DFT results

At the r²SCAN level, rhombohedral ErMo$_6$S$_8$ (10-10) (R-3) shows a work function of 5.09 eV.
According to HSEsol, triclinic SrMg$_8$Hg$_3$Se$_{12}$ (P1) has a volume of 27.4 Å³/atom.
At the r²SCAN+rVV10 level, monoclinic SrLaO (C2/m) shows a calculated band gap of 0.00 eV.
At the r²SCAN+rVV10 level, monoclinic Sc$_4$Mg (C2/m) shows a density of 2.79 g/cm³, an energy above competing phases of 30 meV/atom, a cohesive energy of 3.72 eV/atom and a states at Fermi level of 0.71 per eV per atom.
At the r²SCAN+rVV10 level, NaGeSbTe3 (P3m1) shows a volume of 29.6 Å³/atom.
At the r²SCAN level, triclinic PrZr$_6$Sb$_7$O$_{24}$ (0 1 -2) (P1) shows a surface energy of 0.96 J/m2.
According to r²SCAN+rVV10, tetragonal Ta$_2$Te (P4/nmm) has a barrier to sliding of 3.70 meV/Å² and a barrier to sliding, at the harder gap if there are two of 3.70 meV/Å².
According to r²SCAN, the (112) surface of TaFe2B2 (I4/mmm) (remark: on (112), next to Ta) has a barrier to splitting adsorbed H2 in r2SCAN of 0.16 eV and a transition-state energy for splitting H2 in r2SCAN of -0.27 eV.
According to r²SCAN, orthorhombic DyNiSn (1 0 1) (Pnma) (NM calculation) has a surface energy of 1.14 J/m2.
According to the study of adsorption in HSE06 (starting from r²SCAN's structures), the (10-14) surface of SrHfSb2 (R-3m) has an adsorption energy of H by HSE06 of 0.55 eV, an adsorption energy of S by HSE06 of -0.78 eV and an adsorption energy of H less that of S by HSE06 of 1.33 eV.
At the HSEsol level, orthorhombic Sr$_2$ZnP$_2$ (Cmc2$_1$) (NM calculation) shows a calculated band gap of 1.47 eV.
According to r²SCAN+rVV10, orthorhombic PbCl$_2$ has a density of 5.96 g/cm³, an energy above competing phases of -756 meV/atom and a cohesive energy of 3.35 eV/atom. When PbCl2 (Pnma) is measured, the density is 5.8 g/cm³ (cotunnite, 298 K) and the cohesive energy is 191.2 kcal/mol, or 2.764 eV per atom (experimental atomization energy per formula unit).
According to r²SCANh, cubic Ga$_{15}$AlN$_{16}$ (Im-3m) has a calculated band gap of 2.04 eV.
At the r²SCAN level, the (103) surface of TiNb2C3 (Immm) shows a surface energy of 1.66 J/m2.
At the r²SCAN+rVV10, with faces that a learned potential relaxed and DFT didn't level, tetragonal AgCd$_2$AlSe$_4$ (I-42m) (face: (0 0 1)) shows a formation energy of a 5 nm particle, from slabs that a learned potential relaxed and DFT didn't of -0.608 eV per atom.
At the r²SCAN+U level, orthorhombic Cu$_2$Sc$_2$O$_5$ (Pna2$_1$) shows an energy of formation of -2.53 eV/atom.